With GFN1-xTB (tight binding), we obtain for Al7P6Sb in Cm (+1.5% uniaxial strain along [010]) a V/N of 22 Å³ per atom. Calculations on InGeP in R3m with PBEsol yield a V/N of 22 Å³ per atom.